Task: estimate the HSE06 at r²SCAN's lattice result for interstitial C in diamond cubic Si (space group Fd-3m) (charge +1, C2v symmetry, local vibrational mode: the 2nd highest of 2).
Answer: harmonic vibrational frequency (64-site supercell) 863 cm-1

Q: What does HSE06 at r²SCAN's lattice give for the H_i–C_Si pair in alpha-quartz SiO2 (charge -1, C1 symmetry, local vibrational mode: the 2nd highest of 6, a bend or wag of H across its bond to C)?
A: The harmonic frequency ω is 1518 cm-1.

Q: What does rev-vdW-DF2 give for the band of the symmetric N-H stretch of NH2 bonded to Si (one mode per cell) at the reacting site after the step Mo(CO)6 → Mo(CO)5* + CO on (0001)-oriented β-Si3N4 with 6.0 NH2 and 6.0 NH surface species per nm² (1.5 nm² surface cell) (remark: such values missed their lab check in r2SCAN+rVV10; the product may have lower forms)?
A: The harmonic frequency ω is 3389 cm-1.

Task: estimate the r2SCAN result for the N_O–Al_Hf pair in monoclinic HfO2 (charge +3, at a 3-fold site of O, C1 symmetry, local vibrational mode: the 2nd highest of 2, an asymmetric O-N-O stretch) (remark: its lab check passed, but had no case like this).
Answer: harmonic frequency ω 973 cm-1, harmonic vibrational frequency with the defect's ¹⁴N replaced by ¹⁵N 953 cm-1 and ¹⁸O-labelled mode wavenumber in the harmonic approximation (label replacing one ¹⁶O at 1.37 Å from the N of the defect) 959 cm-1

Task: estimate the PBEsol result for the band of the Ge-Cl stretch of Cl bonded to Ge (mixed with the motion of the slab's own bonds; 9 modes per cell) on Cl-terminated Ge(111) (one Cl per surface Ge atom) (1.2 nm² surface cell).
Answer: ω_harm (intensity-weighted mean) 425 cm-1